Calculated properties

crystal, space group, functional, volume [Å³ per atom]
Mg3Hg2Se5, I-4m2, r2SCAN+rVV10, 27
GaVO4, P42/nmc, r2SCAN, 11
Ti3Te2, "I4/mmm, #139", r2SCAN+rVV10, 22
V2BeO6, "I41/acd, #142", PBEsol, 16